With MACE-MPA-0 (machine-learned potential), we obtain for Ti2Ru3Ni2Al3 (C2/m) a min. optical phonon freq. at Γ (imag. as negative) of 117.1 cm^-1.
With PBEsol, we obtain for IrPd2Sn4 (R-3m) a min. optical phonon freq. at Γ (imag. as negative) of 57.24 cm^-1.
With SevenNet-0 (machine-learned potential), we obtain for AlCu5Co (I4mm) a min. optical phonon freq. at Γ (imag. as negative) of 72.55 cm^-1.
Calculations on Ni3Co (Imm2) with r²SCAN yield a min. optical phonon freq. at Γ (imag. as negative) of 131.3 cm^-1.
Calculations on Ni5Pt2Co2 (C2/m) with EAM (force field) yield a min. optical phonon freq. at Γ (imag. as negative) of 96.82 cm^-1.
With PBEsol, we obtain for InBP2 (P3m1) a min. optical phonon freq. at Γ (imag. as negative) of 33.65 cm^-1.
Calculations on Al2InPSb2 (P3m1) with PET-MAD-S 1.6 (machine-learned potential) yield a min. optical phonon freq. at Γ (imag. as negative) of 39.47 cm^-1.
Calculations on RuHf2Ge2 (P4/mbm) with SevenNet-0 (machine-learned potential) yield a min. optical phonon freq. at Γ (imag. as negative) of 13.19 cm^-1.
Calculations on CuPd3Fe (Cmcm) with EAM (force field) yield a min. optical phonon freq. at Γ (imag. as negative) of 86.95 cm^-1.
Calculations on Ba6PtAs2 (C2/m) with PBEsol yield a min. optical phonon freq. at Γ (imag. as negative) of 28.43 cm^-1.
With PBEsol, we obtain for Ag2YLa (P4/mmm) a min. optical phonon freq. at Γ (imag. as negative) of 70.42 cm^-1.
With PBEsol, we obtain for ordered Hf0.2Zr0.4Ti0.4N (I4mm) a min. optical phonon freq. at Γ (imag. as negative) of 106.5 cm^-1.